GaSe/MoSSe bilayer by r2SCAN+rVV10 with HSE06 band edges => electron barrier from the lower sheet into the upper 0.290 eV
AlGaSb2(110) with a ScPt3 overlayer by r2SCAN with HSE06 band edges (remark: this method failed its lab check) => electron barrier 0.45 eV, hole barrier 0.39 eV
Im-3m Ta(110) on R-3m CuInO2(01-12) by r2SCAN+rVV10 (remark: this method failed a lab check: work of separation) => work of separation 2.94 J/m²
PtTe2/HfS2 bilayer by r2SCAN+rVV10 with HSE06 band edges (remark: unreliable, as it has next to no gap) => electron barrier from the lower sheet into the upper 0.711 eV
KAuO2(001)/CdCN2(11-20) by r2SCAN+rVV10 => work of separation 0.42 J/m², shortest distance across 2.46 Å, interface dipole -2.56 eV
In0.3125Al0.6875P/Al0.625Ga0.375As on GaAs(001) by HSE06 + SOC => electron barrier from the first layer into the second 0.334 eV, hole barrier from the first layer into the second -0.465 eV, calculated first layer's gap 2.087 eV, calculated second layer's gap 1.955 eV
AlSb(001) with a ZrSi2 overlayer by r2SCAN => interface energy 0.66 J/m²
Pt3Sn(111) on Sr-ended SrHfO3(010) (orthorhombic perovskite structure) by r2SCAN+rVV10 with HSE06 band edges => electron barrier 2.84 eV
CuZn(110)/calcium hexaboride-type LaB6(111) interface by r2SCAN+rVV10 => work of separation 1.67 J/m², work of adhesion (at most twice the metal's surface energy) 1.67 J/m², contact angle 88 degrees, spacing 1.80 Å
N in place of Si at the interface of TiSi(101) on Si(001), 0.84×10¹⁴ per cm² by r2SCAN (remark: another sort of site lies lower; an idealized interface; this method failed its lab check) => segregation energy (from the interior of Si) -1.39 eV, segregation energy (from the interior of TiSi) -0.31 eV, shift of the electron barrier (doped less clean) 0.03 eV
CoSi2(111) contact to Si(111) in the type-B epitaxial orientation, with carbon substituted for silicon at the interface, 1.95×10¹⁴ per cm² by HSE06 (remark: another sort of site lies lower; a nearly equal site gives another shift; the contact is strongly strained; a lone dopant may differ; an idealized interface; the same calculation in r2SCAN failed its lab check) => segregation energy (from the interior of Si) 0.03 eV, segregation energy (from the interior of CoSi2) -1.61 eV, partition energy (inside CoSi2 less inside Si) 1.65 eV
AlInP2(112) [zincblende (110)]/Ga2AsP(112) [zincblende (110)] heterojunction, coincidence cell 2 by r2SCAN+rVV10 (remark: not checked against measurements) => valence offset (film less substrate) -0.38 eV, conduction offset (film less substrate) 0.03 eV
NiAl(110)/Al-ended γ-LiAlO2-type LiAlO2(101) interface by r2SCAN+rVV10 (remark: this method failed a lab check: a work of adhesion's change between two substrates) => work of separation 1.40 J/m², work of adhesion (at most twice the metal's surface energy) 1.40 J/m², contact angle 107 degrees
monoclinic HfO2(11-1)/FeF2(110) by r2SCAN+rVV10 => work of separation 1.91 J/m², shortest distance across 1.92 Å, interface dipole -0.78 eV
largely disordered Cu3Ba/amorphous Al2O3 gate stack, with 4.5 interfacial O atoms per nm² by r2SCAN (remark: a learned potential made the glass; this method failed its lab check) => effective work function 3.657 eV
I41/amd GdVO4(110) on I-42d SiO2(001) by r2SCAN+rVV10 => shortest distance across 1.64 Å
PdSe(001)/MgSiAs2(001) heterojunction by r2SCAN+rVV10 with HSE06 band edges => valence offset (film less substrate) 0.12 eV, conduction offset (film less substrate) -0.73 eV
Cu(001)/rutile-type ZnF2(110) interface by r2SCAN+rVV10 with HSE06 band edges => electron barrier 1.40 eV
Mn3Fe on amorphous HfO2 by r2SCAN (remark: a learned potential made the glass; this method failed a lab check: effective work function on HfO₂) => effective work function 4.028 eV
I-43d Y2C3(110) on I-42d CuInSe2(110) by r2SCAN+rVV10 => shortest distance across 1.96 Å, interface dipole -1.49 eV
AgInSe2(110)/ZnTe(110) by r2SCAN+rVV10 => work of separation 0.89 J/m², shortest distance across 2.42 Å, interface dipole 0.20 eV
P4/nmm WO3(001) on I-42m Cu2ZnGeS4(001) by r2SCAN+rVV10 with HSE06 band edges => valence offset (film less substrate) -1.61 eV, conduction offset (film less substrate) -1.61 eV
crystalline TaC/amorphous HfO2 gate stack by r2SCAN (remark: a learned potential made the glass; this method failed its lab check) => effective work function 3.866 eV
crystalline Zr3TaN4/amorphous ZrO2 gate stack by r2SCAN (remark: a learned potential made the glass) => work function of the parted electrode 2.514 eV, unrelaxed work of separation 2.571 J/m²
ZnSnSb2(110)/InAs(110) heterojunction by HSE06 (remark: not checked against measurements) => valence offset (film less substrate) 0.65 eV, conduction offset (film less substrate) 0.72 eV
KNbO3/SrxPb1−xHfO3 (x = 0.5) heterojunction, coherently strained to (001)-oriented KTaO3 by a dielectric-dependent hybrid + SOC (remark: this method failed a lab check: barrier for electrons) => electron barrier from the first layer into the second 1.751 eV
Al5C3N(0001)/ScAl3N4(010) [wurtzite (11-20)] heterojunction by r2SCAN+rVV10 with HSE06 band edges => valence offset (film less substrate) 1.14 eV, conduction offset (film less substrate) -1.60 eV
Ag2SO4(001)/Ba2BiSbO6(10-11) by r2SCAN+rVV10 => work of separation 0.99 J/m², shortest distance across 2.21 Å, interface dipole 2.58 eV
diamond(001) with a Ti2Pd overlayer by r2SCAN with HSE06 band edges (remark: this method failed its lab check) => electron barrier 3.63 eV, hole barrier 1.66 eV
3C-SiC(001) with a Nb6C5 overlayer by r2SCAN with HSE06 band edges (remark: this method failed its lab check) => electron barrier 0.27 eV, hole barrier 1.95 eV
monolayer WS2 on an In(001) electrode by r2SCAN+rVV10 => unrelaxed work of separation 0.377 J/m², spacing 3.235 Å, work function of the contact 4.066 eV, change of vacuum level on adding the sheet 0.274 eV
6H-SiC(000-1) with a ScAs overlayer by r2SCAN with HSE06 band edges (remark: this method failed its lab check) => electron barrier 1.91 eV, hole barrier 1.00 eV